| Crystal | Symmetry | Functional | Remark | Energy of mixing from Ti3C2N and V3C2N in the Immm structure [meV/atom] |
|---|---|---|---|---|
| Ti₂VC₂N | C2/m | PET-OMAD-S (machine-learned potential) | doubtful: the cell and its end members may not have kept one structure | 5.120 |